First-principles data

## Ga3Ge2 (space group P4/mbm, #127)
GGA-PBE results
remark: doubtful
average DOS within approximately ±0.2 eV of the Fermi level: 0.391 states/eV per atom

## ScTiAl2O6 (space group P-3m1, #164), with the lattice vectors of ScYAl2O6
rSCAN results
average DOS within approximately ±0.2 eV of the Fermi level: 0.257 states/eV per atom
spin polarization near the Fermi level: 100 %
max. atomic spin moment ms: 0.894 μB

## Ta2Nb3As5 (space group C2/m, #12), pressure: 12 GPa
WC results
remark: doubtful: the cells may differ in a second way, such as a distortion that only some of them made, so their differences needn't come from the stated change
average DOS within approximately ±0.2 eV of the Fermi level: 0.429 states/eV per atom

## Ni4CuAl5 (space group P4/m, #83)
r²SCAN results
remark: doubtful: the average over energy may be far from the value at the Fermi level itself, and can even change the other way
average DOS within approximately ±0.2 eV of the Fermi level: 0.337 states/eV per atom

## InAlAs2 (space group P-6m2)
GGA-PBEsol results
average DOS within approximately ±0.2 eV of the Fermi level: 0.483 states/eV per atom
mean magnitude of the group velocity on the Fermi surface: 4.650 10⁵ m/s

## D023 ZrAl3 (space group I4/mmm, #139)
rSCAN results
average DOS within approximately ±0.2 eV of the Fermi level: 0.249 states/eV per atom

## BiSe (space group P21/c, #14)
PBE+D3(BJ) results
average DOS within approximately ±0.2 eV of the Fermi level: 0.377 states/eV per atom
relative energy E_rel (reference: P-3m1 structure): 139.8 meV/atom

## W2CoCu (space group P4/mmm, #123)
GGA-PBEsol results
average DOS within approximately ±0.2 eV of the Fermi level: 0.873 states/eV per atom
mean magnitude of the group velocity on the Fermi surface: 3.597 10⁵ m/s